compound; system; functional; result
hydroxylated Al₂O₃(0001) of the α phase, with 15.3 bridging OH groups per nm²; "reaction O-AlMeCl* + O → O-AlCl(CH2)* + OH (hydrogen abstraction by a radical; following O-H* + AlMe2Cl → O-AlMeCl* + CH4; the grafted Al is bonded to one O and two OH of the surface), simulation box cross-sectional area: 1.37 nm2"; HSE06-D3(BJ)//r2SCAN+rVV10; "calculated HOMO–LUMO gap of the thin slab before reaction (including surface states) 5.56 eV; slab HOMO energy vs. vacuum before reaction -6.86 eV; lowest unoccupied orbital energy of the unreacted slab on the vacuum scale -1.30 eV; calculated thin-slab Eg at the TS including surface states 2.59 eV; calculated HOMO–LUMO gap of the thin slab after reaction (including surface states, any gaseous by-product removed) 3.65 eV; slab HOMO energy vs. vacuum after reaction (any gas-phase product removed) -6.16 eV"
CHC(O)CHCC + O → CCCHC(C)O + OH reaction with all species adsorbed on Rh(100); -; rev-vdW-DF2; "C-H bond length in the transition state (breaking bond) 1.32 Å; length of the forming H-O bond in the transition state 1.28 Å; TS imaginary mode frequency with a frozen slab (absolute value) 1405 cm-1; Q_ads^TS (Bader, net) -1.33 e; zero-point energy correction to the forward activation energy -0.12 eV"